{"compound": "C40 CrSi₂", "system": "uniaxial strain ∥ [0001]: -0.5%", "method": "r²SCAN", "mean lateral strain ε_lat [%]": 0.111}
{"compound": "TiSn₃S₇Te", "space_group": "#156", "system": "uniaxial strain ∥ [112̄0]: +1.2%", "method": "r2SCAN+rVV10", "mean lateral strain ε_lat [%]": -0.345}
{"compound": "Ti₆O", "space_group": "#162", "system": "uniaxial strain ∥ [0001]: +1%", "method": "r²SCAN", "mean lateral strain ε_lat [%]": -0.219}
{"compound": "PbGeSeO₆", "space_group": "#149", "system": "uniaxial strain ∥ [0001]: +1.5%", "method": "HSE", "mean lateral strain ε_lat [%]": -0.233}